DFT results

(0001)-oriented β-Si3N4 with surface concentrations of 6.0 × 10¹⁴ NH2/cm² and 6.0 × 10¹⁴ NH/cm², Hf atom (in Cl2Hf; bonded to 2 Cl, and to 4 N of the surface) of the adsorbed product of the step N-H* + N-HfCl3* → (N)2HfCl2* + HCl (earlier: HfCl4 binds at N-H and loses Cl as HCl), at a coverage of 0.67/nm² by r2SCAN on r2SCAN+rVV10 geometries (remark: the product may have lower forms) → ground-state QTAIM charge of Hf 2.43 e, Bader atomic charge q(Hf) in the core-hole final state, hole charge counted 2.43 e, gain in QTAIM electron population of the adsorbate due to the core hole (exaggerates the charge transfer) 0.67
hydroxylated monoclinic HfO2(-111) slab carrying 2.3 bridging and 2.3 terminal OH groups per square nanometer, band of the bend of OH bonded to two Hf (the 2nd highest in wavenumber of 5 such; 2 modes per cell) at the reacting site after the step (O)2HfCl2* + H2O → (O)2HfCl(OH)* + HCl (earlier: HfCl4 binds at O-H and loses Cl as HCl, then the grafted group loses Cl as HCl to another O-H), 1.3 nm² supercell by rev-vdW-DF2 (remark: such values missed their lab check in r2SCAN+rVV10; the product may have lower forms) → intensity-weighted harmonic frequency ΣI_iω_i/ΣI_i 934 cm⁻¹
the aqueous cleavage of the Zr-O bond of Zr(OH)3-OSi(OH)3 (a cluster model of a silicate of Zr) by HF with H3O⁺, 3 further explicit waters, etchant at 1 mol/L, its parts already together, a path on which the metal first binds the new group by r2SCAN-D4/SMD//B3LYP-D4 (remark: this method missed its lab check; the metal has fewer neighbors than in many solids, so may react far more easily than its film; the metal may hold too few waters; ωB97M-V's barriers on metals are below measured ones; forms with a further bridge, which can be much lower, were left out) → Gibbs free energy barrier at 25 °C (largest rise from the reactants or any preceding minimum) 59.5 kJ/mol, log10 of the reaction rate per bond in 1/s from the Eyring equation at 25 °C with the preassociated etchant complex at 1 M 2.4
reaction Al(N(CH3)2)(C2H5)2* → Al(N(CH3)2)(C2H5)* + C2H5* on Al-terminated Al3Ta(110) by rev-vdW-DF2 (remark: this method missed its lab check; no saddle was found on the path) → forward barrier on the proposed reaction coordinate, measured from the adsorbed reactant 0.15 eV, Ea,app along the proposed path (gas-phase reactant as reference) -1.96 eV
cyclo[CH2CH2CH2CH2CH]* + * → cyclo[CH2CH2CH2CHCH]* + H* over Ru(10-15) by RPBE//rev-vdW-DF2 → activation barrier relative to the adsorbed reactant 0.10 eV
InGaZnO4 (amorphous, quench rate = 3 K/ps), O atom (bonded to 3 In at 2.12 to 2.23 Å), non-defective cell, melt-quench realization 2 by r2SCAN with semicore states (remark: such values missed their lab check; a learned potential made the glass) → ¹⁷O quadrupole coupling constant (C_Q) 4.50 MHz
tetragonal HfSiO4 (hafnium orthosilicate) (#141), V_Hf center, charge +1, spin 1/2, about C1 symmetry, nucleus: Hf with 8 O at 2.11 to 2.29 Å, 4.22 Å from the atom with the most spin by HSE06 (remark: the state is in doubt) → local spin population from Voronoi analysis 0.000 electrons
otherwise H-terminated Ge(001)-(2×1), reaction SiH3CH3(g) → SiH2CH3* + H* (dissociative adsorption) at the two atoms of one dimer (bare Ge and bare Ge), surface cell area 2.56 nm² by transition-state theory on RPBE//r2SCAN+rVV10 (remark: r2SCAN+rVV10 missed its lab check on barriers) → log10 of the reaction rate per free site in s⁻¹ from the gas at 1 Torr and 300 °C -4.9, log10 of the reaction rate per free site in s⁻¹ from the gas at 1 Torr and 400 °C -3.9, log10 of the reaction rate per free site in s⁻¹ from the gas at 1 Torr and 500 °C -3.1
wurtzite GaN (P63mc), vacancy of Ga next to a vacancy of N, net spin 1 μB at charge +3 and 2 μB at charge +2 by DD-r2SCAN (remark: the spin is unsure; may be a broken-symmetry spin state) → configuration-coordinate difference ΔQ between the q = +3 and q = +2 equilibrium geometries 1.98 amu^½ Å, peak atomic displacement for the +3/+2 charge-state pair 0.21 Å
orthorhombic ReAl6 (#63) by TASK (remark: not checked against measurements) → resistivity–mean free path product for transport along a, constant-λ approximation 52.6 ×10⁻¹⁶ Ω m², ρ₀λ product along b (constant mean free path approximation) 26.6 ×10⁻¹⁶ Ω m², c-axis ρ₀λ figure of merit in the constant-mean-free-path approximation 21.7 ×10⁻¹⁶ Ω m², ρλ averaged over directions at constant λ 29.2 ×10⁻¹⁶ Ω m²
gas-phase reaction AlCl3 + H2S → AlCl2(SH) + HCl by r2SCAN-D4//PBE0-D3(BJ) (remark: not checked against measurements) → reaction enthalpy change, ΔH_rxn (298 K) 40.4 kJ/mol
Mo adatom defect in free-standing monolayer h-BN by rev-vdW-DF2 (remark: the electrons may not be bound; the conduction band edge is a weakly bound state; such values missed their lab check) → (0/-1) charge transition level below the CBM -0.08 eV
tetragonal polymorph of Hf0.5Zr0.5O2 (P42/nmc) with titanium replacing 6.25% of the host cations, epitaxially strained to the (111) plane of the polar phase at +1% biaxial strain, in its own lowest-energy orientation, single Hf15Zr15Ti2O64 SQS by GGA-PBEsol (remark: the same calculation in r2SCAN+rVV10 missed its lab check; the tetragonal cell is distorted, and is tetragonal only on average) → mean strain-clamped static permittivity, electronic plus ionic 56.6, strain-clamped static relative permittivity normal to the film, c axis at about 55° to the normal 57.0, lowest principal static dielectric constant at constant strain 20.4, intermediate principal clamped static permittivity ε^S 63.2, largest principal low-frequency dielectric constant, clamped (fixed strain) 86.1
a-InGaZnO (In:Ga:Zn = 1:3:2), O vacancy holding one H (charge 0; as H on metal; the missing O was bonded to 2 Ga and 1 Zn; nearest metals Ga at 1.9 Å, Zn at 1.9 Å, Ga at 2.5 Å, Ga at 3.2 Å and In at 3.4 Å) by LAK on r2SCAN geometries (remark: not checked against measurements; a learned potential made the glass; this form is never the stable one in HSE06) → RMS field spread σB of the whole In, Ga and H EPR hyperfine pattern about its center of gravity 205.8 mT, second-moment width √M2 of the full In, Ga and H ESR hyperfine envelope omitting the nucleus with the largest share of M2 44.5 mT, normalized participation ratio of the spin density (~170-atom cell) 0.049
free pair of neutral tellurium and tungsten atoms, lowest state found, referenced to the free atoms by scalar-relativistic LDA (remark: not checked against measurements) → E_int at R = 0.4 Å 8336.2 eV, E_int at R = 0.45 Å 5757.7 eV, E_int at R = 0.5 Å 4109.0 eV, E_int at R = 0.6 Å 2244.5 eV, E_int at R = 0.7 Å 1281.1 eV, E_int at R = 0.8 Å 754.4 eV
hydroxylated alpha-phase Al2O3 (0001) with 15.3 × 10¹⁴ bridging OH groups per cm², O atom (in C2H6AlO3; bonded to 2 O) of the adsorbed product of the step O-AlMe2* + O3 → O-AlMe(CH2-OOOH)* (earlier: AlMe3 monomer binds at O-H and loses Me as CH4), at a coverage of 0.73/nm² by r2SCAN ΔSCF on r2SCAN+rVV10 geometries (remark: its lab check passed, but had no case like this; the product may have lower forms; less sure, as electrons probably drifted into a level that the hole pulls down) → O 1s BE (vs. E_vac of the adsorbate-free surface, one-point calibration to experiment) 538.38 eV, O 1s chemical shift referenced to the substrate's own O 1s line 4.14 eV, final-state contribution to the O 1s core-level shift relative to the substrate peak -0.23 eV
antipolar orthorhombic (Pbca) ZrO2 with Sc on 6.25% of the cation sites and compensating vacancies on 1.56% of the O sites, clamped to the polar phase's (111) plane at +2% biaxial strain, in its own lowest orientation, one quasi-random Zr30Sc2O63 cell by LDA (remark: not checked against measurements) → pseudocubic short-axis length 5.034 Å, intermediate pseudocubic lattice constant 5.086 Å, maximum pseudocubic lattice parameter 5.235 Å
CoSi (P213), (110) surface, outer planes as cut: Si/Si/CoSi/Co at depths of 0.0/0.4/1.0/1.6 Å by optB88-vdW//rev-vdW-DF2 (remark: not checked against measurements) → specific surface energy (at mid-range chemical potentials) 2.15 J m-2
orthorhombic Si2N2O (disilicon dinitride oxide) (#36), Cr_Si center, minimum-energy configuration at every charge state by HSE06 (remark: not checked against measurements) → relaxation volume of the defect with charge -1, electron chemical potential at the VBM 10.7 Å^3, V_rel (q = -1, EF = CBM) 1.4 Å^3
second intermediate in the aqueous cleavage of the In-O bond of In(OH)2(H2O)-OZn(OH)(H2O)2 (a cluster model of an oxide of In, Ga, Zn or Sn, such as IGZO or ITO) by HF with H3O⁺, 3 further explicit waters, etchant at 1 mol/L, its parts already together, a path on which the metal first binds the new group; at this point: with the bond whole and a new group other than water on the metal by ωB97M-V/SMD//B3LYP-D4 → Wiberg bond index of the In–O bond to the leaving group 0.24, IAO atomic charge at the In centre 1.64 e, leaving O atom charge (IAO) -0.78 e, Wiberg bond order (WBO) of the new indium–fluorine bond 0.46
orthorhombic IrV2B2 (#58), r2SCAN-optimized geometry with lattice parameters c < a < b by r2SCAN + SOC + Boltzmann transport with a constant mean free path (remark: the same calculation in r2SCAN missed its lab check; a component's sign depends on the scattering that is assumed; so anisotropic that a polycrystal's value can lie far from the mean) → initial slope dρ_H/dB of the ordinary Hall resistivity for B ∥ a at 295 K (negative if electron-like) -1.76 ×10⁻¹⁰ m³/C, low-field Hall coefficient R0 for H ∥ b at T = 295 K 0.195 ×10⁻¹⁰ m³/C, low-field ordinary Hall coeff. (295 K, B ∥ c, n-type negative) 0.803 ×10⁻¹⁰ m³/C, direction-averaged ordinary low-field Hall coefficient RH at 295 K (negative for electrons) -0.255 ×10⁻¹⁰ m³/C
gaseous Sn(SH)⁺, singlet, cation of: (sulfanyl)tin by ωB97X-D3(BJ) → stockholder (Hirshfeld) charge on Sn 0.92 e, net Hirshfeld charge on the hydrosulfide ligand 0.08 e
amorphous SiO2 with an OH coverage of 4.1 nm⁻², etch step (*O)SiF3 + HF(g) → *OH + SiF4(g) (HF breaking the last Si-O back bond; once the site has reacted with 2 HF), four-coordinate silicon site, initial bond distances 1.57, 1.57 and 1.57 Å to fluorine and 1.59 Å to oxygen, 1.45 nm² cell by rev-vdW-DF2//r2SCAN+rVV10 (remark: not checked against measurements; one patch of a glass that a learned potential made; one site of one small amorphous model; the surface is metastable, as it has a lower form) → pre-reaction adsorption energy, negative for a bound state -0.74 eV, ΔE (separated reactants → separated products) 0.02 eV, lowest reaction energy found among the sites, separated reactants to separated products -0.11 eV, energy change from the separated reactants to the products as adsorbed, desorption not included -0.24 eV
the reaction Mo(NH)I3* → Mo(NH)I2* + I* on Mo/N-terminated β-Mo2N(001) by RPBE//rev-vdW-DF2 (remark: the program warned about an electronic state) → activation barrier relative to the adsorbed reactant 0.04 eV